We ran r²SCAN on orthorhombic CaCu4Al [Cmmm] and found that its unscreened Drude ħω_p is 6.87 eV, its lowest principal unscreened plasma frequency is 5.59 eV, its lowest bulk plasmon energy is 12.04 eV, its plasmonic figure of merit −ε′/ε″ at 633 nm is 1.9, its total solar absorptance of an opaque surface is 23 % and its visible light transmittance of a 10 nm film is 46 %.
We ran r²SCAN on trigonal U2PH2S [P-3m1] and found that its unscreened Drude ħω_p is 0.87 eV, its lowest principal unscreened plasma frequency is 0.37 eV, its lowest bulk plasmon energy is 18.05 eV, its total solar absorptance of an opaque surface is 67 %, its visible light transmittance of a 10 nm film is 57 % and its width of the hyperbolic region is 0.00 eV.
We ran r²SCAN on monoclinic Mg5Sn6 [C2/m] and found that its unscreened Drude ħω_p is 6.61 eV, its lowest principal unscreened plasma frequency is 2.45 eV, its lowest bulk plasmon energy is 12.76 eV, its total solar absorptance of an opaque surface is 30 %, its visible light transmittance of a 10 nm film is 15 % and its width of the hyperbolic region is 0.57 eV.
When orthorhombic Ba2Ag5In4 [Fmmm] is calculated with r²SCAN, the unscreened Drude ħω_p is 3.44 eV, the lowest principal unscreened plasma frequency is 3.31 eV, the lowest bulk plasmon energy is 8.86 eV, the plasmonic figure of merit −ε′/ε″ at 633 nm is 0.44, the total solar absorptance of an opaque surface is 38 % and the visible light transmittance of a 10 nm film is 27 %.
We ran r²SCAN on Zr3Cu2Al4 [C2/m] and found that its unscreened Drude ħω_p is 3.43 eV, its lowest principal unscreened plasma frequency is 2.63 eV, its lowest bulk plasmon energy is 15.96 eV, its total solar absorptance of an opaque surface is 49 %, its visible light transmittance of a 10 nm film is 29 % and its width of the hyperbolic region is 0.00 eV.
When monoclinic Sc4SnAsTe2 [P2/m] is calculated with r²SCAN, the unscreened Drude ħω_p is 3.21 eV, the lowest principal unscreened plasma frequency is 2.93 eV, the lowest bulk plasmon energy is 16.21 eV, the total solar absorptance of an opaque surface is 59 %, the visible light transmittance of a 10 nm film is 38 % and the width of the hyperbolic region is 0.00 eV.
We ran r²SCAN on orthorhombic ScAuZn3 [Imm2] and found that its unscreened Drude ħω_p is 5.31 eV, its lowest principal unscreened plasma frequency is 4.87 eV, its lowest bulk plasmon energy is 12.54 eV, its plasmonic figure of merit −ε′/ε″ at 633 nm is 0.17, its total solar absorptance of an opaque surface is 39 % and its visible light transmittance of a 10 nm film is 23 %.
When rhombohedral ScNi4Al3 [R-3m] is calculated with r²SCAN, the unscreened Drude ħω_p is 5.14 eV, the lowest principal unscreened plasma frequency is 4.83 eV, the lowest bulk plasmon energy is 16.41 eV, the plasmonic figure of merit −ε′/ε″ at 633 nm is 0.13, the total solar absorptance of an opaque surface is 41 % and the visible light transmittance of a 10 nm film is 34 %.
We ran r²SCAN on TiFeCo2 [P4/mmm] and found that its unscreened Drude ħω_p is 4.44 eV, its lowest principal unscreened plasma frequency is 3.91 eV, its lowest bulk plasmon energy is 15.77 eV, its total solar absorptance of an opaque surface is 46 %, its visible light transmittance of a 10 nm film is 15 % and its width of the hyperbolic region is 0.00 eV.
When orthorhombic Fe6AlSi5 [Immm] is calculated with r²SCAN, the unscreened Drude ħω_p is 4.34 eV, the lowest principal unscreened plasma frequency is 4.28 eV, the total solar absorptance of an opaque surface is 54 %, the visible light transmittance of a 10 nm film is 23 %, the width of the hyperbolic region is 0.00 eV and the average interband ε₂ between 800 and 2500 nm is 5.7.
When tetragonal Rh5SnAs [P4/mmm] is calculated with r²SCAN, the unscreened Drude ħω_p is 4.42 eV, the lowest principal unscreened plasma frequency is 4.33 eV, the lowest bulk plasmon energy is 20.70 eV, the plasmonic figure of merit −ε′/ε″ at 633 nm is 0.05, the total solar absorptance of an opaque surface is 36 % and the visible light transmittance of a 10 nm film is 16 %.
We ran r²SCAN on orthorhombic La2RhSn4 [Amm2] and found that its unscreened Drude ħω_p is 3.39 eV, its lowest principal unscreened plasma frequency is 2.19 eV, its lowest bulk plasmon energy is 12.80 eV, its total solar absorptance of an opaque surface is 48 %, its visible light transmittance of a 10 nm film is 29 % and its width of the hyperbolic region is 0.00 eV.
When tetragonal HfPt5P [P4/mmm] is calculated with r²SCAN, the unscreened Drude ħω_p is 3.29 eV, the lowest principal unscreened plasma frequency is 3.03 eV, the lowest bulk plasmon energy is 17.02 eV, the total solar absorptance of an opaque surface is 46 %, the visible light transmittance of a 10 nm film is 17 % and the width of the hyperbolic region is 0.00 eV.
We ran r²SCAN on Y3ScAg4 [P4/mmm] and found that its unscreened Drude ħω_p is 4.77 eV, its lowest principal unscreened plasma frequency is 4.33 eV, its lowest bulk plasmon energy is 11.30 eV, its plasmonic figure of merit −ε′/ε″ at 633 nm is 0.56, its total solar absorptance of an opaque surface is 39 % and its visible light transmittance of a 10 nm film is 52 %.
When monoclinic Ca2Mg3Au2Al [Cm] is calculated with r²SCAN, the unscreened Drude ħω_p is 4.37 eV, the lowest principal unscreened plasma frequency is 3.55 eV, the lowest bulk plasmon energy is 10.74 eV, the plasmonic figure of merit −ε′/ε″ at 633 nm is 0.60, the total solar absorptance of an opaque surface is 31 % and the visible light transmittance of a 10 nm film is 30 %.
We ran r²SCAN on KAgPb2 [Cmcm] and found that its unscreened Drude ħω_p is 3.27 eV, its lowest principal unscreened plasma frequency is 2.71 eV, its lowest bulk plasmon energy is 10.03 eV, its total solar absorptance of an opaque surface is 47 %, its visible light transmittance of a 10 nm film is 23 % and its width of the hyperbolic region is 0.00 eV.
We ran r²SCAN on orthorhombic Y3Au2Ga3 [Cmcm] and found that its unscreened Drude ħω_p is 3.17 eV, its lowest principal unscreened plasma frequency is 2.29 eV, its lowest bulk plasmon energy is 13.48 eV, its plasmonic figure of merit −ε′/ε″ at 633 nm is 0.26, its total solar absorptance of an opaque surface is 45 % and its visible light transmittance of a 10 nm film is 35 %.
We ran r²SCAN on monoclinic La8Ag2Zn [C2/m] and found that its unscreened Drude ħω_p is 2.56 eV, its lowest principal unscreened plasma frequency is 2.47 eV, its lowest bulk plasmon energy is 10.90 eV, its plasmonic figure of merit −ε′/ε″ at 633 nm is 0.60, its total solar absorptance of an opaque surface is 32 % and its visible light transmittance of a 10 nm film is 23 %.
When tetragonal NiGe4 [I4/mmm] is calculated with r²SCAN, the unscreened Drude ħω_p is 7.35 eV, the lowest principal unscreened plasma frequency is 6.76 eV, the lowest bulk plasmon energy is 17.34 eV, the plasmonic figure of merit −ε′/ε″ at 633 nm is 0.33, the total solar absorptance of an opaque surface is 27 % and the visible light transmittance of a 10 nm film is 15 %.
When monoclinic Ba2NiSb2 [C2/m] is calculated with r2SCAN+rVV10, the unscreened Drude ħω_p is 1.92 eV, the lowest principal unscreened plasma frequency is 0.76 eV, the lowest bulk plasmon energy is 10.79 eV, the total solar absorptance of an opaque surface is 61 %, the visible light transmittance of a 10 nm film is 45 % and the width of the hyperbolic region is 0.38 eV.
We ran r²SCAN on SrIrGeSi2 [I4mm] and found that its unscreened Drude ħω_p is 4.12 eV, its lowest principal unscreened plasma frequency is 3.90 eV, its lowest bulk plasmon energy is 16.16 eV, its plasmonic figure of merit −ε′/ε″ at 633 nm is 0.63, its total solar absorptance of an opaque surface is 40 % and its visible light transmittance of a 10 nm film is 35 %.
When Mg5CuAu4 [P4/mmm] is calculated with r²SCAN, the unscreened Drude ħω_p is 8.29 eV, the lowest principal unscreened plasma frequency is 8.17 eV, the lowest bulk plasmon energy is 7.85 eV, the plasmonic figure of merit −ε′/ε″ at 633 nm is 2.2, the total solar absorptance of an opaque surface is 14 % and the visible light transmittance of a 10 nm film is 24 %.
When monoclinic CaPt3Al6 [P21/m] is calculated with r²SCAN, the unscreened Drude ħω_p is 4.03 eV, the lowest principal unscreened plasma frequency is 2.97 eV, the lowest bulk plasmon energy is 16.13 eV, the plasmonic figure of merit −ε′/ε″ at 633 nm is 0.10, the total solar absorptance of an opaque surface is 43 % and the visible light transmittance of a 10 nm film is 34 %.
When cubic TaWMn4 [F-43m] is calculated with r²SCAN, the unscreened Drude ħω_p is 1.92 eV, the lowest bulk plasmon energy is 21.76 eV, the plasmonic figure of merit −ε′/ε″ at 633 nm is 0.01, the total solar absorptance of an opaque surface is 37 %, the visible light transmittance of a 10 nm film is 14 % and the average interband ε₂ between 800 and 2500 nm is 58.